Calculated properties

According to Boltzmann equation in r²SCAN, gadolinium pyrosilicate (space group C2/m) (temperature: 300) (remark: without scattering by spins) has a mean lattice thermal conductivity in r2SCAN at 300 K of 6.2 W/(m K), a lattice thermal conductivity in its worst direction at 300 K by the Boltzmann equation in r2SCAN of 4.43 W/(m K) and a ratio of the best direction's lattice thermal conductivity to the worst's at 300 K by the Boltzmann equation in r2SCAN of 1.82.